Simulation summary

We ran r2SCAN on W4VGe2Si8 (space group Fmm2) and found that its density of states within about 0.4 eV of the Fermi level is 0.229 states/eV per atom.

We ran HSE06 on a neutral W vacancy defect (Vac_W) (site 3 of 3) in Mo2W3NbC3 (space group P3m1) (36-atom cell) and found that its density of states within about 0.4 eV of the Fermi level is 0.343 states/eV per atom.

When a neutral Ti vacancy defect (Vac_Ti) (next to 4 Co, 4 Ru and 6 Ti) in CoRuMoTi3 (space group P4mm) (24-atom cell) is calculated with WC, the density of states within about 0.4 eV of the Fermi level is 0.907 states/eV per atom, the spin polarisation near the Fermi level is -1.28 %, the net spin moment of the cell is 0.996 μB and the largest spin moment on one atom is 0.362 μB.

We ran r2SCAN on Sn6CuAu3Ni2 (space group P-31m) and found that its density of states within about 0.4 eV of the Fermi level is 0.390 states/eV per atom.

When a Hf-on-Zr substitution (Hf_Zr) in Zr6BI12 (space group R-3) (1 in 12) is calculated with BEEF-vdW (remark: doubtful: the average over energy may be far from the value at the Fermi level itself, and can even change the other way), the density of states within about 0.4 eV of the Fermi level is 0.176 states/eV per atom.

When an Au-on-Ni substitution (Au_Ni) (site 3 of 4) in Ni4PdCo3 (space group R3m) (25% Au) is calculated with r2SCAN, the density of states within about 0.4 eV of the Fermi level is 1.012 states/eV per atom, the spin polarisation near the Fermi level is -71.59 %, the net spin moment of the cell is 8.147 μB and the largest spin moment on one atom is 2.087 μB.

We ran mBEEF on a neutral Zr vacancy defect (Vac_Zr) (site 1 of 2) in TaZr2HfN4 (space group P3m1) (32-atom cell) and found that its density of states within about 0.4 eV of the Fermi level is 0.221 states/eV per atom.

When HfZr4TiSi4 (space group P4/m) is calculated with r2SCAN, the density of states within about 0.4 eV of the Fermi level is 0.748 states/eV per atom.

When the neutral Nb self-interstitial (Nb_i) in Nb4Ba3KO12 (space group P4/mmm) (40-atom cell) is calculated with r2SCAN, the density of states within about 0.4 eV of the Fermi level is 0.284 states/eV per atom.

We ran HSE06 on Sn6Ag12Au (space group R-3) and found that its density of states within about 0.4 eV of the Fermi level is 0.255 states/eV per atom.

We ran r2SCAN on Ru3MoV2 (space group P4/mmm) and found that its density of states within about 0.4 eV of the Fermi level is 1.034 states/eV per atom.

We ran HSE06 on a neutral Zr vacancy defect (Vac_Zr) (site 1 of 2) in NbZr4C5 (space group R-3m) (30-atom cell) and found that its density of states within about 0.4 eV of the Fermi level is 0.188 states/eV per atom.

We ran r2SCAN on a Sn-on-Sb substitution (Sn_Sb) in CuSbF6 (space group Fm-3m) (1 in 4) and found that its density of states within about 0.4 eV of the Fermi level is 0.218 states/eV per atom, its spin polarisation near the Fermi level is -65.84 %, its net spin moment of the cell is 1.019 μB and its largest spin moment on one atom is 0.342 μB.

We ran r²SCAN+rVV10+SOC on VTa5CN5 (space group P3m1) and found that its density of states within about 0.4 eV of the Fermi level is 0.283 states/eV per atom.

When a neutral Sn vacancy defect (Vac_Sn) in SnPd2Sc2 (space group R-3m) (35-atom cell) is calculated with r²SCAN+D3(BJ)-ATM, the density of states within about 0.4 eV of the Fermi level is 0.381 states/eV per atom.

We ran PBEsol on a neutral Co-on-Cu antisite defect (Co_Cu) (site 3 of 3) in Cu7Co (space group I4/mmm) (32-atom cell) (remark: doubtful) and found that its density of states within about 0.4 eV of the Fermi level is 0.714 states/eV per atom, its spin polarisation near the Fermi level is -28.51 %, its net spin moment of the cell is 3.868 μB and its largest spin moment on one atom is 1.550 μB.

We ran r2SCAN on MnAu6Ag2 (space group C2/m) and found that its density of states within about 0.4 eV of the Fermi level is 0.273 states/eV per atom, its spin polarisation near the Fermi level is -4.41 % and its largest spin moment on one atom is 4.215 μB.

We ran PBEsol on a Bi-on-Fe substitution (Bi_Fe) in L10 FeNi (1 in 16) and found that its density of states within about 0.4 eV of the Fermi level is 0.804 states/eV per atom, its spin polarisation near the Fermi level is -34.35 %, its net spin moment of the cell is 47.62 μB and its largest spin moment on one atom is 2.667 μB.

We ran r2SCAN on the neutral La self-interstitial (La_i) in ZnLaSi (space group I-4m2) (30-atom cell) and found that its density of states within about 0.4 eV of the Fermi level is 0.414 states/eV per atom.

We ran r2SCAN on a Pd-on-Ti substitution (Pd_Ti) in A15 AuTi3 (1 in 24) and found that its density of states within about 0.4 eV of the Fermi level is 0.954 states/eV per atom.

We ran HSE06 on a neutral Si vacancy defect (Vac_Si) in Mo2CeCSi2 (space group P4/mmm) (24-atom cell) and found that its density of states within about 0.4 eV of the Fermi level is 0.514 states/eV per atom.

When Cu substituting for Ni in Co5NiS8 (space group F-43m) (1 in 4) is calculated with rev-vdW-DF2, the density of states within about 0.4 eV of the Fermi level is 0.636 states/eV per atom.

We ran r²SCAN+SOC on S substituting for P in BaIr8P4 (space group P-1) (1 in 8) and found that its density of states within about 0.4 eV of the Fermi level is 0.399 states/eV per atom.

We ran HSEsol on a Ga-on-Fe substitution (Ga_Fe) (15-fold site) in Fe5Si3 (space group P63/mcm) (1 in 20) and found that its density of states within about 0.4 eV of the Fermi level is 0.247 states/eV per atom, its spin polarisation near the Fermi level is -26.70 % and its largest spin moment on one atom is 2.688 μB.